First-principles data

Within r²SCAN, Na2B2Se7 (space group C2/c) is found to have a bulk modulus B of 21 GPa.